Simulation summary

akimotoite (MgSiO3) (R-3), -0.75% axial strain in the [1-100] direction by DFT-r2SCAN => strain averaged over the two transverse directions 0.180 %
ordered PbSnS1.5Se0.5 (R-3m), -3% axial strain in the [0001] direction by DFT-r2SCAN => strain averaged over the two transverse directions 1.035 %
barium lanthanum tin oxide (BaLa2SnO6) (R3), +1.5% axial strain in the [0001] direction by DFT-r2SCAN => strain averaged over the two transverse directions -0.347 %
mercury hafnium chloride (HgHfCl6) (R-3), +1.5% axial strain in the [0001] direction by DFT-r2SCAN => strain averaged over the two transverse directions -0.504 %